Computed values

PBEsol gives Ba2SrTi3O9 (Cmm2) (-3.6% biaxial strain parallel to (010), zero out-of-plane strain) a mean in-plane stress σ∥ (positive = tensile) of -16.70 GPa. PBE gives K2TaNbO6 (P4mm) (+2% biaxial strain in the (001) plane, other dimensions held) a mean in-plane stress σ∥ (positive = tensile) of 8.021 GPa. PBEsol predicts that AgCuS (Cmcm) (+1.5% equibiaxial strain in (100)) (remark: doubtful) has a mean in-plane stress σ∥ (positive = tensile) of 0.917 GPa. PBEsol predicts that BaPbZr2O6 (Cm) (-2.25% biaxial strain in the (100) plane, other dimensions held) has a mean in-plane stress σ∥ (positive = tensile) of -8.899 GPa.